Calculated properties

Within r2SCAN+rVV10, Sc3C2 (R-3m) is found to have a N(EF) of 0.26 per eV per atom.
Within DFT (r2SCAN), monoclinic AuAl (P21/m, monoclinic) is found to have a N(EF) of 0.21 per eV per atom.
Within DFT (r2SCAN), tetragonal Y3Co2Al5 (P4/mbm, tetragonal) is found to have a N(EF) of 0.58 per eV per atom.
rhombohedral Sc8GeAs3Se4 (R-3m, rhombohedral) was studied in DFT (r2SCAN), where its N(EF) equals 0.37 per eV per atom.
Within DFT (r2SCAN), Cr2HfS4 (C2/m) is found to have a N(EF) of 0.40 per eV per atom.
Within DFT (r2SCAN), tetragonal TiVAg (I4/mmm, tetragonal) is found to have a N(EF) of 0.83 per eV per atom.
monoclinic La3RhZn (C2/m, monoclinic) was studied in DFT (r2SCAN), where its N(EF) equals 0.71 per eV per atom.
LaScZnAl (F-43m) was studied in DFT (r2SCAN), where its N(EF) equals 0.68 per eV per atom.
monoclinic V16SiC4 (C2/m, monoclinic) was studied in DFT (r2SCAN), where its N(EF) equals 0.66 per eV per atom.
Within DFT (r2SCAN), monoclinic AgGa3Sn (P21/m, monoclinic) is found to have a N(EF) of 0.40 per eV per atom.
Within DFT (r2SCAN), monoclinic TiVMn2As4 (P2/m, monoclinic) is found to have a N(EF) of 0.47 per eV per atom.
Within DFT (r2SCAN), tetragonal Ti2FeB2 (P4/mbm, tetragonal) is found to have a N(EF) of 0.38 per eV per atom.
tetragonal Sr2CaMg5 (I4/mmm, tetragonal) was studied in DFT (r2SCAN), where its N(EF) equals 0.78 per eV per atom.
AgPtTe4 (C2/m) was studied in r2SCAN+rVV10, where its N(EF) equals 0.44 per eV per atom.
Within DFT (r2SCAN), ZrRhIn (P-62m) is found to have a N(EF) of 0.69 per eV per atom.
orthorhombic ZrNiPt (Cmcm, orthorhombic) was studied in DFT (r2SCAN), where its N(EF) equals 0.66 per eV per atom.